ordered Cd₀.₂Zn₀.₈Se₀.₂Te₀.₈ in R3m, No. 160
functional: GGA-PBEsol
remark: doubtful
c-axis lattice thermal conductivity at 300 K: 3.377 W m-1 K-1

PdSeO₃ in P2₁/m, No. 11, under biaxial strain of -2.4% in the (001) plane, other dimensions fixed
functional: r2SCAN+rVV10
remark: without LO-TO splitting
highest phonon wavenumber at q = 0 (without LO–TO splitting): 774 cm-1

ordered Ga₀.₅Al₀.₅N in P4/nmm, No. 129, [110], [001] shear strain component = +1.5%
functional: DFT-LDA
elastic strain energy: 1.614 meV atom⁻¹
σ_shear: 3.933 GPa

3R-NbSe₂, under biaxial strain of +1% in the (0001) plane, other dimensions fixed
functional: rVV10
remark: without LO-TO splitting
highest phonon wavenumber at q = 0 (without LO–TO splitting): 260 cm-1

AlNiGe in F4̄3m, No. 216, uniaxial strain ∥ [110]: +2.4%, transverse dimensions constant
functional: HSEsol
lowest ω_opt(Γ) (< 0 if imaginary): 201.7 cm-1

NbW2Mo9 in Immm
functional: GGA-PBEsol
density of states N(E) averaged over approximately EF ± 0.4 eV: 0.581 states/eV per atom
isotropic shear modulus μ (Hill approximation): 128.3 GPa
Hill-averaged Young's modulus: 333.7 GPa
largest normal-mode wavenumber at the simulation cell's Brillouin-zone center: 271.7 cm-1
enthalpy of mixing ΔH_mix from the Immm end members NbMo₃ and WMo₃: -5.071 meV atom⁻¹
Poisson's ratio (Voigt–Reuss–Hill average): 0.301

ordered Na₀.₅Li₀.₅AlO₂ in R3̄m, No. 166, (1,1) superlattice
functional: evGW@r2SCAN
calculated E_gap: 9.37 eV

Rh₃P₃I₄Cl₂ in Cm, No. 8
functional: MACE-MPA-0+D3(BJ) (machine-learned potential)
ΔEf: -0.65 eV atom⁻¹